First-principles data

According to DFT-r2SCAN, a C–Li defect pair (C(Si)–Liᵢ) in alpha-quartz SiO₂ (charge 0, C1 symmetry, local vibrational mode: the 3rd highest of 3, in a phonon gap) (remark: its lab check passed, but had no case like this; may lie within the host's longitudinal optical band) has a Δω_harm (¹²C→¹³C at defect C) of -4.7 cm⁻¹.